Computed values

Formula; Symmetry; System; lab value; Method; Result
NaLiMgS2; No. 156; -; -; PET-OMat-S (machine-learned potential); lowest optical phonon at the zone centre (negative if imaginary) 112.4 cm⁻¹
CaSiF6; Fm-3m; -; -; DFT-LDA; lowest optical phonon at the zone centre (negative if imaginary) -46.05 cm⁻¹
PtAg3; Pm-3m; +2% uniaxial strain along [001]; -; DFT (PBEsol); lowest optical phonon at the zone centre (negative if imaginary) 113.7 cm⁻¹
CaPbSeO6; No. 149; -; -; HISS+SOC; lowest optical phonon at the zone centre (negative if imaginary) 88.15 cm⁻¹
Cd3Al3Bi3SeS2; Cm; on the lattice of Cd3Ga3Bi3SeS2; -; DFT (PBEsol); lowest optical phonon at the zone centre (negative if imaginary) 36.64 cm⁻¹
α-vanadia; No. 59; +3% biaxial strain in the (100) plane, other dimensions held; unstrained V2O5 (Pmmn): electronic permittivity = 4, refractive index = 2.42; r2SCAN meta-GGA; "lowest optical phonon at the zone centre (negative if imaginary) 71.67 cm⁻¹; mean electronic relative permittivity 4.815; long-wavelength refractive index (mean over directions) 2.194"
Mg4PdGa; No. 97; -; -; HSE06 hybrid DFT; lowest optical phonon at the zone centre (negative if imaginary) 114.4 cm⁻¹
ReB2; R-3m; +1.6% biaxial strain in the (10-10) plane, other dimensions held; -; r2SCAN meta-GGA; lowest optical phonon at the zone centre (negative if imaginary) 78.22 cm⁻¹
YNbN2; No. 194; -; -; HSE06 hybrid DFT; lowest optical phonon at the zone centre (negative if imaginary) 119.1 cm⁻¹
Sn3PtS7Te; No. 160; -; -; r2SCAN meta-GGA; lowest optical phonon at the zone centre (negative if imaginary) 63.81 cm⁻¹
CdGa2SiN4; No. 121; at 10 GPa; -; HSE06 hybrid DFT; lowest optical phonon at the zone centre (negative if imaginary) 157.3 cm⁻¹
InGa2AlSb4; No. 38; -; -; r2SCAN meta-GGA; lowest optical phonon at the zone centre (negative if imaginary) 36.94 cm⁻¹